Simulation summary

tetragonal perovskite BaTiO3, -2.4% uniaxial strain parallel to [110] / DFT (PBEsol) (remark: doubtful) / static dielectric constant ε_0 178.2; vs measured: unstrained BaTiO3 (P4mm): static permittivity = 1200 (at 1 MHz)